Computed values

CuGaI4 (I-4, #82) / TPSSh / calculated band-gap energy: 2.48 eV
inverse perovskite Ti3InN, -1% equibiaxial strain in (001) / vdW-DF3-opt1 (remark: without LO-TO splitting) / ω_max(Γ): 622 cm^-1
Sn2Se5 (C2/m, #12) / PET-MAD-S 1.6 (machine-learned potential) / Hill shear modulus: 7.86 GPa / Hill-averaged Young's modulus: 19.48 GPa / ν_VRH: 0.238 / longitudinal wave speed cL in a polycrystal: 2.151 km s⁻¹ / S-wave velocity of the polycrystalline material: 1.261 km s⁻¹ / θD^el: 133.5 K
W2OF8 (C2/m, #12), under biaxial strain of +3.6% in the (001) plane, other dimensions fixed / r2SCAN+rVV10 (remark: doubtful: two programs disagree under rVV10) / minimum first-shell distance around F: 1.833 Å